PBEsol on rescaled r2SCAN geometries run on Mo3Si [Pm-3n] finished: bulk density of states at the Fermi level = 0.448 states/(eV atom)
PBEsol + non-self-consistent spin-orbit coupling on rescaled r2SCAN geometries run on TaAs [I41md] finished: bulk density of states at the Fermi level = 0.0399 states/(eV atom)
r2SCAN run on NiSi2 [Fm-3m] finished: bulk density of states at the Fermi level = 0.272 states/(eV atom)
RPBE on rescaled r2SCAN geometries run on TaN [P-6m2] finished: bulk density of states at the Fermi level = 0.0340 states/(eV atom)
r2SCAN run on Ir [Fm-3m] finished: bulk density of states at the Fermi level = 0.876 states/(eV atom)
r2SCAN run on TaP [I41md] finished: bulk density of states at the Fermi level = 0.0332 states/(eV atom)
PBEsol on rescaled r2SCAN geometries run on NbAs [I41md] finished: bulk density of states at the Fermi level = 0.0493 states/(eV atom)
PBEsol on rescaled r2SCAN geometries run on RuAl [Pm-3m] finished: bulk density of states at the Fermi level = 0.794 states/(eV atom)
r2SCAN on rescaled PBEsol geometries run on Pt [Fm-3m] finished: bulk density of states at the Fermi level = 1.97 states/(eV atom)
RPBE on rescaled r2SCAN geometries run on NbSi2 [P6222] finished: bulk density of states at the Fermi level = 0.365 states/(eV atom)
PBEsol on rescaled r2SCAN geometries run on Os [P63/mmc] finished: bulk density of states at the Fermi level = 0.590 states/(eV atom)
r2SCAN run on ZrN [Fm-3m] finished: bulk density of states at the Fermi level = 0.323 states/(eV atom)